First-principles data

[MACE-MPA-0 (machine-learned potential)] tetragonal LaY4LiS8 (lanthanum yttrium lithium sulfide) in #82: single-crystal elastic constant C44 = 27.63 GPa, frequency of the highest optical mode at Γ in the computed cell = 300.3 cm^-1, VRH Poisson's ratio = 0.315, longitudinal sound speed in the polycrystalline material = 5.238 km/s, aggregate shear-wave velocity VS = 2.720 km/s, ΘD (elastic) = 327.7 K
[PET-OMAD-S (machine-learned potential)] monoclinic AlScIn2N4 (aluminum scandium indium nitride) in #10: wavenumber of the lowest-lying optical phonon at the Brillouin zone centre (negative if imaginary) = 122.4 cm^-1, lattice thermal conductivity at 300 K, averaged over x, y and z = 4.943 W m-1 K-1, mean phonon thermal conductivity κph at 300 K, excluding phonon-isotope scattering = 4.945 W m-1 K-1
[MN15] In4AsPSb2 in Cm (remark: doubtful: it includes the strain energy of another functional's geometry): E_mix (ref. In2AsSb and In2PSb, both Cm) = -0.786 meV per atom
[HISS] cubic TiMnRhGe (titanium manganese rhodium germanide) in #216: computed energy band gap = 1.25 eV
[r2SCAN+SOC] orthorhombic intermetallic LaAl3 in #59: density of electronic states g(E) within roughly 0.2 eV on either side of the Fermi level = 0.324 states/eV per atom
[GGA-PBEsol] Ta3MoGeP3 in Amm2: density of electronic states g(E) within roughly 0.2 eV on either side of the Fermi level = 0.239 states/eV per atom, shear modulus (VRH average) = 116.8 GPa, modulus of elasticity (Hill average) = 294.8 GPa, VRH Poisson's ratio = 0.262, longitudinal sound speed in the polycrystalline material = 5.800 km/s, aggregate shear-wave velocity VS = 3.296 km/s
[r²SCAN] orthorhombic intermetallic MgScCo2Ni2 in #44: net spin moment = 0.58 Bohr magnetons per atom
[GGA-PBEsol] rhombohedral Nb2GaC (niobium gallium carbide) in #160 (remark: without LO-TO splitting): maximum zone-center phonon frequency (no LO-TO splitting) = 654 cm^-1